Computed values

[r²SCAN] Co3Ge4Ni (R3, #146): volume per atom = 12.2 Å3/atom
[r²SCAN] BaAu2SnSe4 (P422): volume per atom = 28.9 Å3/atom